SnPt<sub>3</sub>SSe<sub>7</sub> in No. 156 / PBEsol / density of states within about 0.4 eV of the Fermi energy: 0.172 states/eV per atom
Ge<sub>6</sub>C in No. 160, neutral germanium monovacancy (VGe) (site 4 of 12), 42-atom supercell / HSE06 / density of states within about 0.4 eV of the Fermi energy: 0.166 states/eV per atom
VPt3S3Se5 in Cm / rVV10 / density of states within about 0.4 eV of the Fermi energy: 0.393 states/eV per atom / degree of spin polarisation around E<sub>F</sub>: 46.29 % / maximum local spin moment: 1.114 Bohr magnetons
Nb<sub>6</sub>Mo<sub>5</sub>Rh in No. 12, neutral niobium monovacancy (VNb) (next to 6 Mo and 2 Rh), 24-atom supercell / r2SCAN+SOC / density of states within about 0.4 eV of the Fermi energy: 0.755 states/eV per atom